[r2SCAN+rVV10] InGa3(BO3)4 (R-3, no. 148): formation energy per atom = -2.38 eV per atom
[DFT-r2SCAN] CsLiMg4(BF4)10 (P-1, no. 2): total magnetic moment per atom = 0.00 μB per atom
[r2SCAN+rVV10] BiGe4Te5 (Immm): formation energy per atom = 0.00 eV per atom
[r2SCAN+rVV10] praseodymium nickel bromide Pr2Ni2Br (P63/mmc, no. 194) (remark: 4f moments left out; the magnetic order is undecided): maximum atomic magnetic moment μ_max = 0.32 μB, net magnetization = 0.05 T, magnitude of the spin polarization at the Fermi level = 46 %, energy gain of the FM state over the most stable alternative spin configuration = 0.0 meV per magnetic atom
[DFT-r2SCAN] ScNbCo2Si2 (Pmn21): density ρ = 6.24 g/cm3, signed distance to the hull of all other phases (positive above) = 51 meV atom⁻¹, cohesive energy E_c = 5.56 eV per atom, DOS at E_F = 0.49 per eV per atom
[DFT-HSE06] zinc tin oxide ZnSn3O7 (P-1, no. 2): total magnetic moment per atom = 0.00 μB per atom
[DFT-r2SCAN] lutetium vanadium sulfide LuV6S8 (P-3m1, no. 164) (remark: the magnetic order is undecided): total magnetic moment per atom = 0.33 μB per atom
[r2SCAN+rVV10] tantalum selenide Ta2Se (P4/nmm, no. 129), (001)-oriented surface: surface energy γ = 0.27 J/m²
[r2SCAN+rVV10] vanadia (V2O5) (C2, no. 5): density ρ = 3.76 g/cm3, signed distance to the hull of all other phases (positive above) = 50 meV atom⁻¹, cohesive energy E_c = 5.90 eV per atom; vs experiment: V2O5 (Pmmn): density = 3.357 g/cm³; V2O5 (orthorhombic, Pmmn): cohesive energy = 3802 kJ/mol (atomization energy at 0 K)
[DFT-r2SCAN] magnesium zinc telluride MgZn3Te4 (I-42m, no. 121), (001)-oriented surface: surface energy γ = 0.41 J/m²
[DFT-r2SCAN] thulium indium silicide Tm2InSi2 (P4/mbm, no. 127), hydrogen interstitial (H_i) (remark: 4f moments left out): E_bind (single H interstitial) = -0.61 eV, partial atomic volume of a single added H atom = 1.7 Å3, change in total magnetic moment of the cell on adding one H atom = 0.00 μB
[r2SCAN+rVV10] Ag2Nb3O7F3 (Cc, no. 9): formation energy per atom = -2.52 eV per atom
[DFT-r2SCAN] Zr2VAl3 intermetallic (P63/mmc, no. 194): V/N = 17.9 Å³/atom
[DFT-r2SCAN] GaO (Imm2): G = 44 GPa, elastic modulus = 110 GPa
[DFT-r2SCAN] La2Ir intermetallic (Pnma, no. 62), (201)-oriented surface: surface energy γ = 0.67 J/m²
[DFT-r2SCAN] sodium metazirconate (Na2ZrO3) (C2/m, no. 12): E_ST (electron) = 0.62 eV, separation between the self-trapped electron level and the bottom of the conduction band = 1.99 eV, energy level below the CBM of an electron self-trapped on Zr = 1.99 eV
[DFT-r2SCAN] Mo3OS5 (Cmc21, no. 36): incompressibility = 43 GPa
[r2SCAN+rVV10] cesium palladium iodide Cs8PdI6 (I4/mmm, no. 139), (101)-oriented surface: surface energy γ = 0.22 J/m²
[DFT-HSE06] MgGa2Te4 (I-4): theoretical minimum direct band gap = 2.44 eV, theoretical energy gap including spin-orbit interaction = 1.88 eV
[DFT-HSE06] Cs12Ag6Bi5AuCl36 (C2/m, no. 12): density ρ = 4.05 g/cm3, signed distance to the hull of all other phases (positive above) = 9 meV atom⁻¹
[DFT-HSE06] Ca10(CO3)(PO4)6 (P1, no. 1): theoretical minimum direct band gap = 7.09 eV
[r2SCAN+rVV10] V2P4S13 (P-1, no. 2): E_exfol = 11.9 meV/Å^2, exfoliation energy E_exf (dispersion term omitted) = 1.6 meV/Å^2
[r2SCAN0] Ba31YO31N (C2/m, no. 12): formation energy per atom = -2.71 eV per atom
[r2SCAN+rVV10] Tl3BaV5O15 (P-1): total magnetic moment per atom = 0.00 μB per atom
[HSE06+D3] Bi2Se2S (Pnma): theoretical energy gap = 1.39 eV
[DFT-r2SCAN] barium ruthenium oxide Ba8Ru7O24 (P3m1, no. 156): V/N = 13.7 Å³/atom
[RPBE] inverse spinel magnesium indate (P4122, no. 91), compare: mixture: volume V from the Hammer–Hansen–Nørskov functional (RPBE) = 13.33 Å³/atom, formation energy computed using the RPBE functional = -1.715 eV per atom
[DFT-HSE06] cerium gallate (CeGaO3) (R-3c, no. 167) (remark: the magnetic order is undecided): maximum atomic magnetic moment μ_max = 0.94 μB, net magnetization = 0.00 T, energy gain of the FM state over the most stable alternative spin configuration = 0.0 meV per magnetic atom
[r2SCAN+rVV10] CsMgScSe2S (P2/m, no. 10): density ρ = 4.36 g/cm3, signed distance to the hull of all other phases (positive above) = 80 meV atom⁻¹, cohesive energy E_c = 4.27 eV per atom
[RPBE] PtTe2 (R-3m) (remark: on (0001)): PZC (RPBE) = -0.51 V, C_dl (RPBE) = 12.0 μF/cm²
[r2SCANh] K8Ba3HgIr4O16 (C2, no. 5) (remark: the magnetic order is undecided): maximum atomic magnetic moment μ_max = 1.18 μB, net magnetization = 0.00 T, energy gain of the FM state over the most stable alternative spin configuration = -1 meV per magnetic atom
[DFT-r2SCAN] TaNi5Be2 intermetallic (P4/nmm, no. 129), (112)-oriented surface, no spin: surface energy γ = 2.75 J/m²